Simulation summary

Within HSE06-D3(BJ)//r²SCAN+rVV10, the etch step (*Si)SiI3 + I(g) → *Si• + SiI4(g) (I• breaking the last Si-Si back bond) on Si(111), with one H on each top Si atom (1.15 nm² cell) (remark: not checked against measurements; without the halogen atom's spin-orbit coupling) is found to have an adsorption energy before reaction (negative if bound) of -0.70 eV and a reaction energy (from the separated reactants to the separated products) of 0.13 eV.
Within B2GP-PLYP-D3(BJ)//ωB97X-D3(BJ), the gas-phase dissociation Si(NMe2)3(OH) → Si(NMe2)2(OH) + NMe2 (remark: not checked against measurements) is found to have a bond dissociation energy at 0 K of 4.25 eV.
wurtzite AlN doped with 33.3% Y on the cation sites ((0001) growth plane, +1% biaxial strain, disorder represented by a single quasi-random Al32Y16N48 supercell) was studied in r²SCAN (remark: not checked against measurements), where its longitudinal sound speed along c at open circuit equals 7.95 km/s.
Within HSE06, an O vacancy in a stack of amorphous Al2O3 between Mo(110) electrodes with 6.2 more O per nm² (3.9 Å from the electrode's outer plane at interface 2, in the amorphous Al2O3, at a site bonded to 3 Al, 8.9×10¹³ per cm²) (remark: one site in one model; includes a wider rearrangement of the stack; not checked against measurements) is found to have a formation energy at the electrode's Fermi level (against O2 molecules) of 5.34 eV, a scavenging energy to move this site's O into the electrode (negative if favourable) (between the electrode's inner atoms) of 4.65 eV and an energy to move this site's O to the nearer interface (negative if favourable) of 1.44 eV.
The reaction N-H* + Hf(NMe2)4 → N-Hf(NMe2)3* + HNMe2 (Hf(NMe2)4 = tetrakis(dimethylamido)hafnium) at a full inhibitor layer of 1,2,4-triazole (bound by triazole + NH2* → C2H2N3* + NH3; 3.4 per nm²) on a-Si3N4 with an areal density of 4.3 per nm² for NH2 and 4.3 per nm² for NH (in-plane cell area 1.16 nm²) was studied in HSE06-D3(BJ)//r²SCAN+rVV10 (remark: not checked against measurements; its edge-sharing tetrahedra may be unusually reactive; one patch of a glass that a learned potential made; the slab has a lower form), where its reaction energy (from the separated reactants to the adsorbed products) equals 0.22 eV and its reaction energy (from the separated reactants to the separated products) equals -0.37 eV.
Within r²SCAN+rVV10, a free-standing (110) film of 16 cation layers cut from zinc blende (F-43m) GaN (indexed on a 4.5 × 4.5 × 4.5 Å cell, bare) (remark: not checked against measurements; the k-mesh can miss a band edge) is found to have an electron affinity (from the bulk band edge, mean of both faces) of 4.04 eV.
Within PBE0-D3(BJ), the gas-phase reaction AlCl3 + H2S → AlCl2(SH) + HCl (remark: not checked against measurements) is found to have a reaction enthalpy at 298 K of 36.7 kJ/mol and a reaction entropy at 298 K and 1 bar of 6 J/(mol K).
the reaction Al(MeCp)Cl* → AlCl* + (MeCp)* on Al/Sc-terminated Al3Sc(111) was studied in optB88-vdW//rev-vdW-DF2 (remark: the same calculation in rev-vdW-DF2 missed its lab check; the saddle is mainly another motion than the bond's breaking), where its activation barrier from the adsorbed reactant equals 0.28 eV.
Within ωB97M-V//ωB97X-D3(BJ), gaseous Mn(allyl)2 (name: bis(allyl)manganese) (remark: a ground state's spin is unsure) is found to have an electronic energy of the sextet relative to the quartet of 0.04 eV.
Within ωB97M-V//ωB97X-D3(BJ), the gas-phase dissociative electron attachment e⁻ + AlCl2(PH3) → AlCl(PH3)⁻ + Cl (remark: not checked against measurements) is found to have a thermochemical threshold energy at 0 K of 3.19 eV.
Within scalar-relativistic r²SCAN, the sulfur–argon neutral-atom pair in isolation (positive sign corresponds to δ+ on Ar, lowest electronic state obtained) is found to have a dipole moment (0.15 Å apart) of -0.62 D, a dipole moment (0.2 Å apart) of -0.59 D, a dipole moment (0.25 Å apart) of -0.18 D, a dipole moment (0.3 Å apart) of 0.22 D, a dipole moment (0.35 Å apart) of 0.57 D and a dipole moment (0.4 Å apart) of 0.43 D.
the aqueous cleavage of the Si-O bond of Si(NH2)2(OH)-OSiH3 (a cluster model of silicon oxynitride) by acid hydrolysis with H3O⁺ (3 further explicit waters, etchant at 1 mol/L, associative path) was studied in ωB97M-V/SMD//B3LYP-D4 (remark: this method missed its lab check; in ωB97M-V/SMD it lies below a neighboring minimum, so is no barrier from that side), where its Gibbs energy of the second transition state relative to the separated reactants (H transfer, 25 °C) equals -7.1 kJ/mol.
Within transition-state theory on HSE06-D3(BJ)//r²SCAN+rVV10, the reaction [C4H10O3P]H* + MoO2Cl2 → [C4H10O3P]MoO2Cl* + HCl at a full inhibitor layer of butylphosphonic acid (bound by BuPO3H2 + OH* → PC4H10O3* + H2O; 4.5 per nm²) on hydroxylated monoclinic ZrO2(-111), with 4.5 bridging OH per nm² (1.33 nm² cell, gas at 10 Pa) (remark: not checked against measurements; an unconfirmed saddle; the reference layer relaxed to a lower form; with estimated vibrations) is found to have a Arrhenius activation energy of the reaction from the adsorbed state (400 °C) of 0.77 eV, a log10 of the rate constant of the reaction from the adsorbed state in s⁻¹ (400 °C) of 6.7 and a log10 of the reaction probability per collision (400 °C) of -6.3.
Within r²SCAN + Landauer transport, the Ti/W interface with (0001)_hcp ∥ (110)_bcc (listed bottom to top, 14:15 surface-cell match, strain ≤ 1%, close-packed rows parallel) (remark: this method missed its lab check; an idealized interface; may not be converged) is found to have a specific resistance of one spin channel alone (spin up) of 5.12 fΩ m² and a specific resistance of one spin channel alone (spin down) of 6.31 fΩ m².
SiH(NMe2)3 adsorbed on amorphous Al2O3 with 7.2 F per nm² (non-dissociative adsorption, θ = 0.90 nm⁻²) was studied in r²SCAN+rVV10 (remark: one small patch, and a learned potential made the glass; the surface is metastable, as it has a lower form), where its deformation energy of the surface equals 0.97 eV, its deformation energy of the adsorbate equals 0.71 eV, its interaction energy of the deformed adsorbate and surface equals -3.58 eV and its nonlocal dispersion term of the adsorption energy equals -0.60 eV.
a single Ir adatom on one layer of pseudomorphic Ir on Rh(111) was studied in GGA-PBEsol (remark: the added element's arrangement is assumed), where its distance to the nearest Ir atom (at its lowest site) equals 2.43 Å, its height above the clean surface's outermost atom (at its lowest site) equals 1.85 Å, its Bader charge (at its lowest site) equals -0.04 e, its magnitude of its Hirshfeld spin moment (at its lowest site) equals 0.00 μB and its energy in the hcp hollow less that in the fcc hollow equals -0.015 eV.